DFT-r2SCAN run on CuO3Ru (P-1) finished: density = 6.51 g/cm³, energy above competing phases = 91 meV/atom, cohesive energy = 4.68 eV/atom, states at Fermi level = 0.10 per eV per atom
r²SCAN+U run on NiO5Sr4 (P4/m) finished: volume = 15.3 Å³ per atom
r²SCAN+U+rVV10 run on F5Mn2 (C2/c) finished: net moment = 0.00 μB per atom
DFT-r2SCAN run on C3Ga3Mn4Nb2 (Cmcm) finished: bulk modulus = 136 GPa